DFT results

Within HSE06+D3(BJ), ordered Zr<sub>0.75</sub>Ti<sub>0.25</sub>Se<sub>0.5</sub>Te<sub>1.5</sub> (space group #10) (biaxially strained by +2% in the (001) plane) is found to have a theoretical energy band gap of 0.00 eV.
Within MACE-MPA-0 (machine-learned potential), GeSi3 (space group I-42d) (+3% uniaxial strain along [100]) is found to have a V/N of 21.3 Å³ per atom.